DFT results

Formula & Case & Method & Remark & Result \\
\hline
fluorinated monoclinic HfO2(001), with 7.6 bridging F per nm² & C atom (bonded to 2 H, O and C) of intact adsorbed EtOH, coverage 0.95 per nm² & HSE06 ΔSCF on r2SCAN+rVV10 geometries & its lab check passed, but had no case like this; one of several forms of this termination; the surface is metastable, as it has a lower form & BE(C 1s) relative to E_vac of the surface prior to adsorption (single-line experimental calibration) 292.47 eV \\
clean monoclinic ZrO2(-111) surface & C atom (bonded to 3 H and Al, and to Zr of the surface) of intact adsorbed AlMe2Cl, coverage 0.75 per nm² & r2SCAN ΔSCF on r2SCAN+rVV10 geometries & its lab check passed, but had no case like this & BE(C 1s) relative to E_vac of the surface prior to adsorption (single-line experimental calibration) 288.57 eV \\
bare bixbyite In2O3(111) & C atom (bonded to 3 F and C; one of 2 alike) of intact adsorbed hexafluoroacetylacetone (enol), coverage 0.56 per nm² & HSE06 ΔSCF on r2SCAN+rVV10 geometries & its lab check passed, but had no case like this & BE(C 1s) relative to E_vac of the surface prior to adsorption (single-line experimental calibration) 297.20 eV \\
clean InP(110) slab & C atom (bonded to 3 H and N; one of 6 alike) of intact adsorbed HfCp(NMe2)3, coverage 0.68 per nm² & PBEsol ΔSCF on r2SCAN+rVV10 geometries & its lab check passed, but had no case like this & BE(C 1s) relative to E_vac of the surface prior to adsorption (single-line experimental calibration) 291.11 eV \\
Ru(0001), with a quarter layer of O in hcp hollows (2×2) & C atom (bonded to O and Cr, and to 3 Ru of the surface; one of 3 alike) of intact adsorbed Cr(CO)6, coverage 0.99 per nm² & PBEsol ΔSCF on r2SCAN+rVV10 geometries & its lab check passed, but had no case like this; at best metastable, as a reacted form is lower & BE(C 1s) relative to the Fermi edge with single-line experimental calibration 285.59 eV \\
W(110), with half a layer of O in threefold hollows (2×1) & C atom (in C6H18HfN3; bonded to 3 H and N; one of 6 alike) of the adsorbed product of the step Hf(NMe2)4 → Hf(NMe2)3* + NMe2*, coverage 0.88 per nm² & PBEsol ΔSCF on r2SCAN+rVV10 geometries & its lab check passed, but had no case like this; the product may have lower forms & BE(C 1s) relative to the Fermi edge with single-line experimental calibration 285.26 eV \\
CoSi2(111) without adsorbates, its outer trilayer consisting of one Co plane between two Si planes & C atom (bonded to H, 2 C and Ni; one of 6 alike) of intact adsorbed NiCp2, coverage 0.91 per nm² & r2SCAN ΔSCF on r2SCAN+rVV10 geometries & its lab check passed, but had no case like this; partly dissociated, with a bond stretched by over 18% & BE(C 1s) relative to the Fermi edge with single-line experimental calibration 284.28 eV \\
Ir(111), with a quarter layer of O in fcc hollows (2×2) & C atom (bonded to O and Co; one of 2 alike) of intact adsorbed Co(CO)3(NO), coverage 0.98 per nm² & r2SCAN ΔSCF on r2SCAN+rVV10 geometries & its lab check passed, but had no case like this; partly dissociated, with a bond stretched by over 18%; at best metastable, as a reacted form is lower & BE(C 1s) relative to the Fermi edge with single-line experimental calibration 286.06 eV \\
clean Al(111) surface & C atom (in C8H13Pt; bonded to 3 H and C) of the adsorbed product of the step Pt(MeCp)Me3 → Pt(MeCp)Me2* + Me*, coverage 0.91 per nm² & RPBE ΔSCF on r2SCAN+rVV10 geometries & its lab check passed, but had no case like this; the product may have lower forms; the hole is probably overscreened in this small cell; a charge-transfer final state, so the main line may lie higher & BE(C 1s) relative to the Fermi edge with single-line experimental calibration 285.64 eV \\
bare Ag(111) & C atom (in C2H5Zn; bonded to 3 H and C) of the adsorbed product of the step ZnEt2 → ZnEt* + Et*, coverage 0.87 per nm² & PBEsol ΔSCF on r2SCAN+rVV10 geometries & its lab check passed, but had no case like this; the product may have lower forms; a charge-transfer final state, so the main line may lie higher & BE(C 1s) relative to the Fermi edge with single-line experimental calibration 284.44 eV \\
a-Al2O3 functionalized with OH at 7.2 groups/nm² & C atom (in C11H24N3Zr; bonded to H, 2 C and Zr; one of 5 alike) of reacted ZrCp(NMe2)3 (turned into C11H24N3Zr (with H from the slab, on O)), coverage 0.45 per nm² & r2SCAN ΔSCF on r2SCAN+rVV10 geometries & its lab check passed, but had no case like this; one small patch, and a learned potential made the glass; the surface is metastable, as it has a lower form; other products may be lower & BE(C 1s) relative to E_vac of the surface prior to adsorption (single-line experimental calibration) 290.36 eV \\
clean NiSi(010) (Pnma setting, b the shortest axis) & C atom (bonded to 3 H and N; C-N 1.45 Å; one of 8 alike) of intact adsorbed Ta(NMe2)5, coverage 0.44 per nm² & PBEsol ΔSCF on r2SCAN+rVV10 geometries & its lab check passed, but had no case like this; the thin slab distorts; the surface is metastable, as it has a lower form; at best metastable, as a reacted form is lower; the hole is probably overscreened in this small cell; a charge-transfer final state, so the main line may lie higher & BE(C 1s) relative to the Fermi edge with single-line experimental calibration 286.78 eV \\
amorphous InGaZnO4 with 6.9 OH per nm² & C atom (in C8H20N2OTa; bonded to N and 3 C) of the adsorbed product of the step O-Ta(NtBu)(NEt2)2* + H2O → O-Ta(NtBu)(NEt2)(OH)* + HNEt2 (earlier: Ta(NtBu)(NEt2)3 binds at O-H and loses NEt2 as HNEt2), coverage 0.86 per nm² & r2SCAN ΔSCF on r2SCAN+rVV10 geometries & its lab check passed, but had no case like this; one small patch, and a learned potential made the glass; the surface is metastable, as it has a lower form; the product may have lower forms & BE(C 1s) relative to E_vac of the surface prior to adsorption (single-line experimental calibration) 290.03 eV \\
clean GaN(10-10) slab & C atom (bonded to 3 H and N; one of 8 alike) of intact adsorbed Sn(NMe2)4, coverage 1.01 per nm² & HSE06 ΔSCF on r2SCAN+rVV10 geometries & its lab check passed, but had no case like this & BE(C 1s) relative to E_vac of the surface prior to adsorption (single-line experimental calibration) 290.85 eV \\
bare Pd(111) & C atom (bonded to H and 2 C, and to Pd of the surface; one of 3 alike) of intact adsorbed pyridine, coverage 0.95 per nm² & r2SCAN ΔSCF on r2SCAN+rVV10 geometries & its lab check passed, but had no case like this & BE(C 1s) relative to the Fermi edge with single-line experimental calibration 284.22 eV \\
clean cubic TaN(100) in a distorted geometry & C atom (bonded to 2 H, C and Al, and to Ta of the surface; one of 2 alike) of intact adsorbed AlEt3, coverage 0.65 per nm² & PBEsol ΔSCF on r2SCAN+rVV10 geometries & its lab check passed, but had no case like this; the thin slab distorts; the surface is metastable, as it has a lower form; the slab is probably too thin, so it may be 0.4 eV off & BE(C 1s) relative to the Fermi edge with single-line experimental calibration 284.70 eV \\